Simulation summary

## amorphous SiO2 with 4.1 OH per nm², band of the Si-O stretch of OH bonded to Si (mixed with the motion of the slab's own bonds; the lower in wavenumber of 2 such; one mode per cell) at the reacting site before the step O-H* + SiHCl3 → O-SiHCl2* + HCl, 1.5 nm² cell
r²SCAN+rVV10 results
remark: one small patch, and a learned potential made the glass; less sure, as it couples to atoms that were held
participation of the named motion in the band: 76 %

## bare (-111) surface of monoclinic HfO2, band of the antisymmetric deformation of CH3 bonded to Si (mixed with the umbrella of CH3 bonded to N; 4 modes per cell) at the reacting site after the step SiMe2(NMe2)2 → SiMe2(NMe2)* + NMe2*, cell area 1.3 nm²
r²SCAN+rVV10 results
remark: the product may have lower forms
participation of the named motion in the band: 80 %

## β-Si3N4(0001) covered with NH2 (6.0 nm⁻²) and NH (6.0 nm⁻²), band of the wag of NH2 bonded to Hf and Si (the 3rd highest in wavenumber of 4 such; one mode per cell) at the reacting site after the step N-H* + HfI4 → N-HfI3* + HI, cell area 1.5 nm²
r²SCAN+rVV10 results
remark: the product may have lower forms
participation of the named motion in the band: 73 %

## bare molybdenum (110) substrate, band of the bend of CH bonded to two C and Mo (mixed with the C-C stretch of CH bonded to two C and Mo; the highest in wavenumber of 6 such; one mode per cell) at the reacting site after the step aniline → NHPh* + H* (aniline dissociates at a bond to H), cell area 1.1 nm²
r²SCAN+rVV10 results
remark: the product may have lower forms
participation of the named motion in the band: 56 %

## a-InGaZnO4 (6.9 OH/nm²), band of the bend of OH bonded to two Zn (one mode per cell) at the reacting site after the step O-H* + O-SiH3* → (O)2SiH2* + H2 (earlier: SiH3(NiPr2) binds at O-H and loses NiPr2 as HNiPr2), cell area 1.2 nm²
r²SCAN+rVV10 results
remark: one small patch, and a learned potential made the glass; the product may have lower forms
participation of the named motion in the band: 73 %

## Si(100)-(2×1) with the dangling bond of each dimer atom saturated by H, band of the rock of CH3 bonded to C (mixed with the motion of the slab's own bonds; skeletal bend at Mo bonded to three N and Si; the 5th highest in wavenumber of 5 such; one mode per cell) at the reacting site after the step Si-H* + Mo(NtBu)2(NMe2)2 → Si-Mo(NtBu)2(NMe2)* + HNMe2, cell area 1.2 nm²
r²SCAN+rVV10 results
remark: the product may have lower forms; less sure, as it couples to atoms that were held
participation of the named motion in the band: 24 %

## bare ruthenium (0001) substrate, band of the antisymmetric stretch of H bonded to Ru and Si (mixed with the symmetric stretch of H bonded to Ru and Si; 2 modes per cell) at the reacting site after the step SiH3(NiPr2) → SiH3* + NiPr2*, cell area 1.0 nm²
r²SCAN+rVV10 results
remark: the product may have lower forms
participation of the named motion in the band: 50 %